| crystal | system | functional | remark | shortest edge of the pseudocubic cell [Å] | middle edge of the pseudocubic cell [Å] | longest edge of the pseudocubic cell [Å] |
|---|---|---|---|---|---|---|
| antipolar orthorhombic (Pbca) ZrO2 with Ge on 12.5% of the cation sites | stress-free, one quasi-random Zr28Ge4O64 cell | LDA | not checked against measurements | 4.973 | 5.019 | 5.165 |
| Ba-doped monoclinic HfO2 (P21/c) with Ba on 3.12% of cation sites and charge-compensating vacancies on 1.56% of O sites | relaxed lattice parameters and positions (zero stress), one Hf31BaO63 SQS, no configurational averaging | PBEsol | not checked against measurements | 5.100 | 5.202 | 5.279 |
| P21/c HfO2 | epitaxially strained to the (001) plane of the polar phase at -1% biaxial strain, in its own lowest-energy orientation | PBEsol | not checked against measurements | 4.968 | 5.176 | 5.301 |
| ZrO2 + 6.25 at.% Ti (cation basis), orthorhombic Pbca, antipolar | ε_xx = ε_yy = 0% referred to the polar phase's (001) plane, this phase's own lowest-energy orientation, one SQS realization, Zr30Ti2O64 | PBEsol | not checked against measurements | 5.002 | 5.030 | 5.249 |
| tetragonal (P42/nmc) Hf0.5Zr0.5O2 with Al on 6.25% of the cation sites and compensating vacancies on 1.56% of the O sites | clamped to the polar phase's (111) plane at +2% biaxial strain, in its own lowest orientation, one quasi-random Hf15Zr15Al2O63 cell | r2SCAN+rVV10 | not checked against measurements; the tetragonal cell is distorted, and is tetragonal only on average | 5.073 | 5.079 | 5.218 |
| t-Hf0.5Zr0.5O2:Lu (P42/nmc) with 6.25% Lu on the cation sublattice and 1.56% charge-compensating V_O on the O sublattice | ε_xx = ε_yy = 0% referred to the polar phase's (001) plane, this phase's own lowest-energy orientation, one SQS realization, Hf15Zr15Lu2O63 | r2SCAN+rVV10 | not checked against measurements; the tetragonal cell is distorted, and is tetragonal only on average | 5.051 | 5.088 | 5.255 |
| Mn-doped monoclinic ZrO2 (P21/c) with Mn on 3.12% of cation sites and charge-compensating vacancies on 1.56% of O sites | relaxed lattice parameters and positions (zero stress), one Zr31MnO63 SQS, no configurational averaging | HSE06 | not checked against measurements | 5.155 | 5.189 | 5.325 |
| Mg-doped polar orthorhombic HfO2 (Pca2₁) with Mg on 3.12% of cation sites and charge-compensating vacancies on 1.56% of O sites | ε_xx = ε_yy = +3% referred to the polar phase's (111) plane, this phase's own lowest-energy orientation, one SQS realization, Hf31MgO63 | PBEsol | not checked against measurements | 5.082 | 5.094 | 5.295 |
| tetragonal (P42/nmc) ZrO2 with Ce on 12.5% of the cation sites | clamped to the polar phase's (001) plane at 0% biaxial strain, in its own lowest orientation, one quasi-random Zr28Ce4O64 cell | PBEsol | not checked against measurements | 5.102 | 5.104 | 5.290 |
| antipolar orthorhombic (Pbca) HfO2 with Se on 6.25% of the anion sites | σ = 0, Hf32O60Se4 supercell | r²SCAN | not checked against measurements | 5.083 | 5.141 | 5.328 |
| orthorhombic antipolar ZrO2 (space group No. 61, Pbca) containing indium on 12.5% and niobium on 12.5% of its cation sites | relaxed lattice parameters and positions (zero stress), one Zr24In4Nb4O64 SQS, no configurational averaging | LDA | not checked against measurements | 4.972 | 5.025 | 5.198 |
| tetragonal (P42/nmc) ZrO2 co-doped with Y on 6.25% and Ti on 3.12% of the cation sites, with compensating vacancies on 1.56% of the O sites | relaxed lattice parameters and positions (zero stress), one Zr29Y2TiO63 SQS, no configurational averaging | PBEsol | not checked against measurements | 5.086 | 5.086 | 5.150 |
| tetragonal (P42/nmc) ZrO2 with Mg on 3.12% of the cation sites and compensating vacancies on 1.56% of the O sites | clamped to the polar phase's (001) plane at -3% biaxial strain, in its own lowest orientation, one quasi-random Zr31MgO63 cell | r²SCAN | not checked against measurements | 4.918 | 5.119 | 5.253 |
| P21/c Hf0.5Zr0.5O2 | ε_xx = ε_yy = +3% referred to the polar phase's (101) plane, this phase's own lowest-energy orientation, one SQS realization, Hf16Zr16O64 | r²SCAN | not checked against measurements | 5.019 | 5.160 | 5.202 |
| t-HfO2:La (P42/nmc) with 12.5% La on the cation sublattice and 3.12% charge-compensating V_O on the O sublattice | ε_xx = ε_yy = 0% referred to the polar phase's (111) plane, this phase's own lowest-energy orientation, one SQS realization, Hf28La4O62 | r2SCAN+rVV10 | not checked against measurements; the tetragonal cell is distorted, and is tetragonal only on average; nearer to cubic than to tetragonal | 5.134 | 5.152 | 5.184 |
| t-ZrO2:In (P42/nmc) with 6.25% In on the cation sublattice and 1.56% charge-compensating V_O on the O sublattice | ε_xx = ε_yy = 0% referred to the polar phase's (001) plane, this phase's own lowest-energy orientation, one SQS realization, Zr30In2O63 | r²SCAN | not checked against measurements | 5.080 | 5.097 | 5.285 |
| polar orthorhombic HfO2 with Si substituting for 6.25% of the cations | ε_xx = ε_yy = 0% referred to the polar phase's (001) plane, this phase's own lowest-energy orientation, one SQS realization, Hf30Si2O64 | r²SCAN | not checked against measurements | 4.997 | 5.033 | 5.298 |
| polar orthorhombic HfO2 with Ti substituting for 6.25% of the cations | ε_xx = ε_yy = 0% referred to the polar phase's (111) plane, this phase's own lowest-energy orientation, one SQS realization, Hf30Ti2O64 | r²SCAN | not checked against measurements | 5.009 | 5.043 | 5.244 |
| antipolar orthorhombic (Pbca) ZrO2 with Y on 6.25% of the cation sites, Ge on 3.12% of the cation sites and compensating vacancies on 1.56% of the O sites | stress-free, one quasi-random Zr29Y2GeO63 cell | LDA | not checked against measurements | 5.007 | 5.030 | 5.213 |
| orthorhombic antipolar Hf0.5Zr0.5O2 (space group No. 61, Pbca) containing yttrium on 12.5% and tantalum on 12.5% of its cation sites | relaxed lattice parameters and positions (zero stress), one Hf12Zr12Y4Ta4O64 SQS, no configurational averaging | PBEsol | not checked against measurements | 5.024 | 5.079 | 5.239 |
| tetragonal (P42/nmc) ZrO2 co-doped with Al on 3.12% and Ga on 3.12% of the cation sites, with compensating vacancies on 1.56% of the O sites | relaxed lattice parameters and positions (zero stress), one Zr30AlGaO63 SQS, no configurational averaging | LDA | not checked against measurements | 5.018 | 5.022 | 5.099 |
| Sr-doped monoclinic ZrO2 (P21/c) with Sr on 6.25% of cation sites and charge-compensating vacancies on 3.12% of O sites | ε_xx = ε_yy = +2% referred to the polar phase's (111) plane, this phase's own lowest-energy orientation, one SQS realization, Zr30Sr2O62 | PBEsol | not checked against measurements | 5.012 | 5.163 | 5.331 |
| P21/c ZrO2 with 3.12% of the cations replaced by Ge and 3.12% by Ti | relaxed lattice parameters and positions (zero stress), one Zr30GeTiO64 SQS, no configurational averaging | r2SCAN+rVV10 | not checked against measurements | 5.119 | 5.185 | 5.315 |
| Hf0.5Zr0.5O2 + 6.25 at.% Si (cation basis), orthorhombic Pbca, antipolar | ε_xx = ε_yy = +2% referred to the polar phase's (111) plane, this phase's own lowest-energy orientation, one SQS realization, Hf15Zr15Si2O64 | r²SCAN | not checked against measurements | 5.077 | 5.113 | 5.273 |
| La/Ta co-doped tetragonal ZrO2 (P42/nmc) with 6.25% La and 6.25% Ta on the cation sites | ε_xx = ε_yy = 0% referred to the polar phase's (001) plane, this phase's own lowest-energy orientation, one SQS realization, Zr28La2Ta2O64 | PBEsol | not checked against measurements | 5.086 | 5.098 | 5.276 |
| tetragonal (P42/nmc) HfO2 co-doped with La on 6.25% and Sc on 6.25% of the cation sites, with compensating vacancies on 3.12% of the O sites | relaxed lattice parameters and positions (zero stress), one Hf28La2Sc2O62 SQS, no configurational averaging | r2SCAN+rVV10 | not checked against measurements; the tetragonal cell is distorted, and is tetragonal only on average | 5.084 | 5.090 | 5.162 |
| t-phase ZrO2 (space group P42/nmc) with 12.5 cation% Ti | ε_xx = ε_yy = 0% referred to the polar phase's (001) plane, this phase's own lowest-energy orientation, one SQS realization, Zr28Ti4O64 | r²SCAN | not checked against measurements; the tetragonal cell is distorted, and is tetragonal only on average | 5.030 | 5.088 | 5.295 |
| HfO2 + 25 at.% Ce (cation basis), orthorhombic Pbca, antipolar | relaxed lattice parameters and positions (zero stress), one Hf24Ce8O64 SQS, no configurational averaging | PBEsol | - | 5.121 | 5.153 | 5.287 |
| t-Hf0.25Zr0.75O2:Y (P42/nmc) with 12.5% Y on the cation sublattice and 3.12% charge-compensating V_O on the O sublattice | relaxed lattice parameters and positions (zero stress), one Zr21Hf7Y4O62 SQS, no configurational averaging | PBEsol | not checked against measurements; the tetragonal cell is distorted, and is tetragonal only on average | 5.110 | 5.112 | 5.134 |
| t-Hf0.5Zr0.5O2:La (P42/nmc) with 12.5% La on the cation sublattice and 3.12% charge-compensating V_O on the O sublattice | relaxed lattice parameters and positions (zero stress), one Hf14Zr14La4O62 SQS, no configurational averaging | r2SCAN+rVV10 | not checked against measurements; the tetragonal cell is distorted, and is tetragonal only on average | 5.159 | 5.169 | 5.176 |
| antipolar ZrO2, orthorhombic, SG 61 (Pbca) | epitaxially strained to the (111) plane of the polar phase at +2% biaxial strain, in its own lowest-energy orientation | r2SCAN+rVV10 | not checked against measurements | 5.086 | 5.121 | 5.307 |
| In/Nb co-doped tetragonal Hf0.5Zr0.5O2 (P42/nmc) with 12.5% In and 12.5% Nb on the cation sites | relaxed lattice parameters and positions (zero stress), one Hf12Zr12In4Nb4O64 SQS, no configurational averaging | LDA | not checked against measurements | 5.020 | 5.026 | 5.150 |